Simulation summary

crystal; symmetry; system; method; remark; result
MgVO2; I41/amd; Zr substituting for V, 1 in 8; r²SCAN-L; -; "total spin moment per cell 1 μ_B; largest on-site spin moment 2.494 μ_B"
Cs2MoOBr5; I4mm; N substituting for O, 1 in 4; DFT (PBEsol); doubtful: the moment doesn't fit the electron count, so bands are partly filled on this k-mesh; "total spin moment per cell 2.747 μ_B; largest on-site spin moment 0.408 μ_B"
La4Ni3CO7; Immm; far pair; OFR2; doubtful; total spin moment per cell 2.357 μ_B
Ga7P4Sb3; Cm; neutral Sb-site vacancy (site 2 of 3), 42-atom cell; SCAN+rVV10; doubtful; "total spin moment per cell 0.368 μ_B; largest on-site spin moment 0.041 μ_B"
LuSi2NbO8; I-4; neutral Si-site vacancy (site 2 of 2), 48-atom cell; EV93; -; "total spin moment per cell 4.002 μ_B; largest on-site spin moment 0.601 μ_B"
1T-PtS2; -; Fe substituting for Pt, 1 in 9; r²SCAN+rVV10; doubtful: the moment doesn't fit the electron count, so bands are partly filled on this k-mesh; "total spin moment per cell 1.465 μ_B; largest on-site spin moment 1.447 μ_B"
alpha-MoO3; Pnma; Ge substituting for O (site 1 of 3), 4.17% Ge; optPBE-vdW; doubtful; "total spin moment per cell 0.154 μ_B; largest on-site spin moment 0.046 μ_B"
strontium sulfide (SrS2); C2/c; neutral Sr-site vacancy, 24-atom cell; DFT (PBEsol); doubtful; "total spin moment per cell 0.455 μ_B; largest on-site spin moment 0.032 μ_B"
NiAs-type MgTe; P63/mmc; Y substituting for Mg, 1 in 18; DFT (PBEsol); doubtful; "total spin moment per cell 0.497 μ_B; largest on-site spin moment 0.160 μ_B"
Cd3PI3; Pm; Ag substituting for Cd (site 2 of 3), 1 in 12; DFT (PBEsol); -; "total spin moment per cell 0.958 μ_B; largest on-site spin moment 0.245 μ_B"
zinc oxide (ZnO); -; Au substituting for Zn, 1 in 18; DFT (r2SCAN); -; "total spin moment per cell 1 μ_B; largest on-site spin moment 0.282 μ_B"
calcium vanadium nitride (Ca3VN3); Cmcm; Cr substituting for vanadium, 1 in 4; DFT (r2SCAN); -; "total spin moment per cell 1 μ_B; largest on-site spin moment 0.767 μ_B"
yttrium tantalum oxide (Y3TaO7); P-1; N substituting for O (site 1 of 7), 1 in 28; r²SCAN+D3(BJ)-ATM; -; "total spin moment per cell 1 μ_B; largest on-site spin moment 0.695 μ_B"
scandium hafnium niobium oxide (ScHf2NbO8); I-4; neutral O-site vacancy (3-fold site), 24-atom cell; DFT (r2SCAN); -; total spin moment per cell 0.000 μ_B
HfTi3Ni4Si4; P-43m; neutral Ni-on-Ti antisite, 24-atom cell; vdW-DF-C09; doubtful: the moment doesn't fit the electron count, so bands are partly filled on this k-mesh; "total spin moment per cell 3.37 μ_B; largest on-site spin moment 1.004 μ_B"
BeSnPAs; I212121; Nb substituting for Sn, 1 in 8; r²SCAN+D3(BJ)-ATM; -; "total spin moment per cell 1 μ_B; largest on-site spin moment 0.609 μ_B"
InAl6Sb7; R3m; neutral Sb vacancy (site 6 of 7), 42-atom cell; hybrid DFT (HSE06); doubtful; "total spin moment per cell 0.000 μ_B; largest on-site spin moment 0.000 μ_B"
lanthanum iron aluminum oxide (LaFeAl2O6); R3; F substituting for O (site 1 of 2), 4.17% F; MS-B86bl; not the ground state; "total spin moment per cell 19 μ_B; largest on-site spin moment 4.030 μ_B"
BaSrCu2S2F2; P4mm; neutral Cu-site vacancy, 32-atom cell; RS-DDH; doubtful; "total spin moment per cell 0.000 μ_B; largest on-site spin moment 0.000 μ_B"
NbOBrI2; C2/m; Mo substituting for Nb, 1 in 6; DFT (PBEsol); -; "total spin moment per cell 1 μ_B; largest on-site spin moment 0.855 μ_B"
calcium manganese oxide (Ca2MnO4); Cmce; neutral Mn-site vacancy, 28-atom cell; DFT (PBEsol); not the ground state; "total spin moment per cell 5 μ_B; largest on-site spin moment 2.079 μ_B"
gold cobalt oxide (AuCoO2); R-3m; neutral Co-site vacancy, 28-atom cell; BLYP; -; "total spin moment per cell 2.99 μ_B; largest on-site spin moment 0.308 μ_B"
lanthanum nickel oxide (La2Ni2O5); C2/c; P substituting for O (4-fold site), 1 in 20; hybrid DFT (HSE06); -; "total spin moment per cell 1 μ_B; largest on-site spin moment 0.265 μ_B"
Cs2PdH2; Pnnm; Au substituting for Pd, 1 in 6; DFT (PBEsol); doubtful: the moment doesn't fit the electron count, so bands are partly filled on this k-mesh; "total spin moment per cell 0.889 μ_B; largest on-site spin moment 0.014 μ_B"